First-principles data

When Ru4Ta5O18 (P42/mnm, No. 136) is calculated with r2SCAN, the formation energy from the elements is -2.35 eV per atom.
We ran PBEsol on BaSc21B24Sb6N6 (P-62m, No. 189) and found that its formation energy from the elements is -1.09 eV per atom.
We ran r2SCAN on NaRuO3 (R-3, No. 148) and found that its formation energy from the elements is -1.41 eV per atom.
We ran r2SCAN on RbCuZnTe2 (Cm) (no spin) and found that its formation energy from the elements is -0.65 eV per atom.